| Compound | Symmetry | experimental value | Theory | G-modulus [GPa] | Young modulus [GPa] | Lateral contraction ratio ν | Density ρ [g/cm³] | Inverse volume compressibility [GPa] | Universal anisotropy index A^U |
|---|---|---|---|---|---|---|---|---|---|
| Al1 In3 Sr3 | C2/m | - | DFT (r2SCAN) | 17.1 | 44.0 | 0.29 | 4.64 | 34.1 | 2.2 |
| Ga2 La1 Pd4 Y2 | C2/m | - | DFT (r2SCAN) | 26.4 | 72.5 | 0.37 | 7.81 | 95.4 | 0.56 |
| Mg1 Sb1 Sc1 | P4/nmm | - | DFT (r2SCAN) | 30.7 | 77.9 | 0.27 | 4.41 | 53.5 | 0.25 |
| Co4 Mg1 Si6 | I-42m | - | DFT (r2SCAN) | 93.6 | 237 | 0.26 | 4.95 | 167 | 1.1 |
| Al2 Ta1 | Pnma | - | DFT (r2SCAN) | 96.3 | 238 | 0.24 | 8.13 | 150 | 0.28 |
| zircon (ZrSiO4) | - | shear modulus 108.92 GPa (zircon, single crystal, 298 K, Hill average from single-crystal elastic constants, ultrasonic pulse), Young's modulus 230 GPa (zircon, 298 K), Poisson's ratio 0.25 (zircon, 298 K), density 4.7 g/cm³ (α), bulk modulus 227.9 GPa (zircon, single crystal, 298 K, adiabatic, nonmetamict) | DFT (r2SCAN) | 106 | 276 | 0.30 | 4.63 | 223 | 1.1 |
| Ge4 Pd1 Pt3 Sr2 | P-4m2 | - | DFT (r2SCAN) | 34.1 | 92.7 | 0.36 | 9.77 | 108 | 0.95 |
| CuCoPdO4 | Imma | - | r2SCAN+U | 69.3 | 186 | 0.34 | 6.79 | 193 | 0.15 |
| Al2 Rh1 Ru1 | P4/mmm | - | DFT (r2SCAN) | 129 | 324 | 0.25 | 8.12 | 219 | 0.00 |
| La5O2NS4 | C2/m | - | DFT (r2SCAN) | 40.1 | 103 | 0.29 | 5.41 | 80.5 | 0.19 |
| Ta4Ni2C | Fd-3m | - | DFT (r2SCAN) | 115 | 298 | 0.30 | 14.5 | 244 | 0.01 |
| Ge1 La2 Pd5 | I4mm | - | DFT (r2SCAN) | 12.8 | 36.5 | 0.42 | 9.03 | 76.7 | 14 |